TiO$_2$ (structure type α-PbO$_2$) with Hf-for-Ti substitution at a level of 4 Hf per 8 f.u., one quasi-random cell, stress-free, space group P1; r²SCAN+rVV10 (remark: not checked against measurements; the α-PbO2-type cell's phonons weren't tested); shortest lattice constant 4.737 Å; middle lattice constant 5.036 Å; longest lattice constant 5.575 Å; volume per formula unit 33.24 Å³; largest displacement from an ideal site 0.24 Å
antipolar o-Hf$_{0.5}$Zr$_{0.5}$O$_2$ (Pbca) with Ce substituted at 3.12% of the cation sites, stress-free, one quasi-random Zr16Hf15CeO64 cell; r²SCAN+rVV10; volume per cation site 33.51 Å³
the gas-phase dissociative ionization e⁻ + Rh(C2H4)(CO) → Rh(C2H4) + CO⁺ + 2 e⁻; r²SCAN-D4//ωB97X-D3(BJ) (remark: not checked against measurements); thermochemical threshold energy at 0 K 15.96 eV
bare cobalt(0001), MoO2Cl2 adsorbed on a full inhibitor layer of acetic acid (bound by AcOH → C2H3O2* + ½ H2; 6.8 per nm²), 1.47 nm² cell, gas at 10 Pa; transition-state theory on optB88-vdW//r²SCAN+rVV10 (remark: not checked against measurements; the adsorbed precursor is ionized, so this holds only at about one per cell; with estimated vibrations); log10 of the equilibrium fractional coverage by the intact molecule, ignoring reactions (400 °C) -7.8
amorphous InGaZnO$_4$ with a low mass density of 4.75 g cm⁻³, In atom (bonded to 5 O; 3.33 Å from the defect) at interstitial H (charge +1; as a hydroxyl; nearest metals Zn at 2.4 Å, Ga at 2.5 Å, Ga at 2.6 Å, In at 2.8 Å and In at 3.0 Å); r2SCAN (remark: such values missed their lab check, which had only other elements; a learned potential made the glass; includes a lasting rearrangement of the glass); quadrupole coupling C_Q of ¹¹⁵In -163 MHz; field-gradient asymmetry η 0.59
CoSi$_2$ in Fm-3m, No. 225, self-supporting film (orientation (111), thickness 0.61 nm), 6 atomic layers, both faces Si-terminated and cut 0.77 Å above the next Co layer, 300 K, current along [10-1]; r2SCAN (remark: not checked against measurements); ballistic conductance per width (Fermi level shifted by -0.2 eV) 10.1 G₀/nm; ballistic conductance per width (Fermi level shifted by -0.1 eV) 9.38 G₀/nm; ballistic conductance per width (Fermi level shifted by +0.1 eV) 7.43 G₀/nm; ballistic conductance per width (Fermi level shifted by +0.2 eV) 6.40 G₀/nm
gas-phase dissociation ZrEtCl2⁻ (rearranged) → ZrEtCl⁻ + Cl; ωB97M-V//ωB97X-D3(BJ) (remark: not checked against measurements; a ground state's spin is unsure); dissociation energy at 0 K 5.52 eV
clean (001) surface of C54-type TiSi$_2$, inhibitor layer of pyridine (bound by pyridine → C5H4N* + H*), 1.57 nm² cell; r²SCAN+rVV10 (remark: this method missed its lab check on layers' densities and losses; the slab has a lower form); saturation coverage (until sites run out or further molecules gain over 1.0 eV less than the first) 3.8 molecules per nm²
gas-phase dissociative electron attachment e⁻ + WO2(NMe2)2 → WO(NMe2)2 + O⁻; r²SCAN-D4//ωB97X-D3(BJ) (remark: not checked against measurements); thermochemical threshold energy at 0 K 5.95 eV
clean TiN(100) surface, surface N atom (bonded to 5 Ti, and to Hf of the adsorbate; 0.1 Å above the adsorbate-free surface's top heavy atom) beside the adsorbed product of the step Hf(NMe2)4 → Hf(NMe2)3* + NMe2*, coverage 0.86 per nm²; r²SCAN on r²SCAN+rVV10 geometries (remark: the program warned about the relaxation's electronic state; the product may have lower forms); Bader charge of N (ground state) -1.90 e; Bader charge of N (with the core hole, counting its charge) -1.57 e
Ca-Ta co-doped wurtzite AlN with 8.33% Ca and 4.17% Ta on the cation sites, stress-free, one quasi-random Al42Ca4Ta2N48 cell; PBEsol (remark: not checked against measurements); lattice constant a 3.185 Å; lattice constant c 5.037 Å
Ga atom inserted into amorphous SiBCN containing 8% H, charge +1, Fermi level at mid-gap, mean over cells' lowest sites; r2SCAN (remark: not checked against measurements; the glass is a bond-switching model; the guest binds to a flaw of the glass in some cells; the glass settled further in some cells); solution energy (against bulk Ga) 0.16 eV; solution energy (against a free Ga atom) -2.68 eV
elementary step Ni(CH$_2$CHCH$_2$)$_2$* + * → Ni(CH$_2$CHCH$_2$)* + CH$_2$CHCH$_2$* on Ni(111); harmonic transition-state theory on rev-vdW-DF2 (remark: this method missed its lab check on barriers; close to its periodic image, so may depend on the cell's size; it probably has a faster way to split; DFT didn't follow the whole path); log10 of the forward rate constant in s⁻¹ (200 °C) 9.3; log10 of the forward rate constant in s⁻¹ (300 °C) 10.0; log10 of the forward rate constant in s⁻¹ (400 °C) 10.5; log10 of the backward rate constant in s⁻¹ (300 °C, per site at unit coverages) 7.5; log10 of the reaction probability per collision from the gas (300 °C) 0.0
non-crystalline SiO$_2$ with 4.1 surface OH groups per square nanometer, inhibitor layer of hexanethiol (bound by HexSH + OH* → C6H13S* + H2O), 1.45 nm² cell; ωB97M-V//r²SCAN+rVV10 (remark: r2SCAN+rVV10 missed its lab check on layers' densities and losses; one patch of a glass that a learned potential made; the full layer is unfavourable at 200 °C and 100 Pa; the slab has a lower form; this layer may not form); saturation coverage (until sites run out or further molecules gain over 0.7 eV less than the first) 3.4 molecules per nm²
charge-compensated Mg-doped tetragonal HfO$_2$ (P42/nmc) with Mg on 6.25% of cation sites and vacancies on 3.12% of O sites, clamped to the polar phase's (111) plane at 0% biaxial strain, in its own lowest orientation, one quasi-random Hf30Mg2O62 cell; PBEsol (remark: not checked against measurements; the tetragonal cell is distorted, and is tetragonal only on average); computed band gap (counting any defect levels) 4.3 eV
gas-phase reaction AlH2(OH) → AlH + H2O; transition-state theory on ωB97M-V//PBE0-D3(BJ) (remark: not checked against measurements); log10 of the high-pressure rate constant in s⁻¹ (200 °C) -20.4; log10 of the high-pressure rate constant in s⁻¹ (300 °C) -14.4; log10 of the high-pressure rate constant in s⁻¹ (400 °C) -10.2
O$_2$ on the bare tantalum (110) surface, coverage 0.81 per nm², reacted: split into 2 × O (on Ta), 1 O-O bond opened; RPBE; shortest bond from adsorbate O to surface Ta 2.05 Å
the aqueous equilibrium [Ru(H2O)6]³⁺ + I⁻ ⇌ [RuI(H2O)5]²⁺ + H2O; PBE0-D3(BJ)/SMD//B3LYP-D4 with no outer waters (remark: the same calculation in ωB97M-V/SMD missed its lab check; the method's mean absolute error on like measurements is 8.8 log units); log10 of the binding constant at 25 °C 11.3
polar orthorhombic (Pca21) ZrO2 with Ge on 6.25% of the cation sites, (001) film at 0% biaxial strain, one quasi-random Zr30Ge2O64 cell, single domain, axis 1 the long one and 3 along the polarization as counted from fluorite; LDA (remark: not checked against measurements); piezoelectric constant e33 -1.95 C/m²; piezoelectric constant e31 -1.67 C/m²; piezoelectric constant e32 -2.01 C/m²; piezoelectric constant e15 -0.24 C/m²; piezoelectric constant e24 0.96 C/m²
In-Ga-O in the amorphous phase (In:Ga at. ratio 1:2), O atom (bonded to 2 In and 1 Ga; 2.78 Å from the defect) at an O vacancy (charge 0; the missing O was bonded to 4 In; nearest metals In at 1.9 Å, In at 2.1 Å, In at 2.2 Å, Ga at 3.3 Å and In at 3.6 Å); HSE06 on r²SCAN geometries (remark: such values missed their lab check; a learned potential made the glass); quadrupole coupling C_Q of ¹⁷O 5.85 MHz
Ca on the Al site at the 180° domain boundary on the (21-30) plane in wurtzite AlN, an IDB* with a kink every 2½ cells, whose step moves those kinks, charge -1, one defect per 82 Å² of wall; r²SCAN+rVV10; shortest bond of Ca (at its best place at the wall) 2.18 Å; Bader charge of Ca (at its best place at the wall) 1.41 e; shortest bond of Ca (in its preferred domain) 2.19 Å; Bader charge of Ca (in its preferred domain) 1.41 e
silicon nitride wet-etch step in which aqueous HF with H$_3$PO$_4$ breaks the Si-N bond of the model cluster Si(OH)$_3$-NH$_2$, 3 further explicit waters, etchant at 1 mol/L, its parts already together, associative path; r²SCAN-D4/SMD//B3LYP-D4 (remark: this method missed its lab check; ωB97M-V's Si-N barriers are far below those from measured etch rates); Gibbs energy barrier at 25 °C (largest rise from the reactants or any minimum reached first) 26.5 kJ/mol; log10 of the Eyring rate per bond in s⁻¹ (25 °C, 1 mol/L of preassociated etchant) 8.2
gas-phase dissociative ionization e⁻ + MoCp2F2 → MoCp2F⁺ + F + 2 e⁻; ωB97M-V//ωB97X-D3(BJ) (remark: not checked against measurements); thermochemical threshold energy at 0 K 9.98 eV
gas-phase dissociative ionization e⁻ + GaMe2(SiCl3) → GaMe(SiCl3)⁺ + CH3 + 2 e⁻; B2GP-PLYP-D3(BJ)//ωB97X-D3(BJ) (remark: not checked against measurements); thermochemical threshold energy at 0 K 9.51 eV